{"formula": "polar orthorhombic (Pca21) ZrO2", "case": "(011) film at -2% biaxial strain, uniform polarization reversal with oxygen crossing the cation planes, through Pbcm", "xc": "DFT-PBEsol", "remark": "the same calculation in r2SCAN+rVV10 missed its lab check; real films switch at far lower fields", "forward intrinsic coercive field (maximum-slope estimate from the switching path) [MV/cm]": 14.4, "backward-switching intrinsic E_c, from the steepest gradient of the energy–polarization path [MV/cm]": 14.3}
{"formula": "(Zn, W)-codoped w-GaN with Zn on 12.5% and W on 4.17% of cation sites", "case": "no applied stress, one quasirandom Ga40Zn6W2N48 supercell, single-domain homogeneous reversal by way of the h-BN-type structure", "xc": "DFT-PBEsol", "remark": "the same calculation in r2SCAN+rVV10 missed its lab check; real films switch at far lower fields", "forward intrinsic coercive field (maximum-slope estimate from the switching path) [MV/cm]": 29.2, "backward-switching intrinsic E_c, from the steepest gradient of the energy–polarization path [MV/cm]": 29.5}